DFT results

* TiN (100), bare, H2 adsorbed on a full inhibitor layer of trichloro(propyl)silane (bound by Si(nPr)Cl3 → SiC3H7Cl2* + Cl*; 1.7 per nm²), surface cell area 1.78 nm²: rev-vdW-DF2//r2SCAN+rVV10 (remark: r2SCAN+rVV10 missed its lab check on layers' densities and losses) molecular adsorption energy (negative if bound) -0.27 eV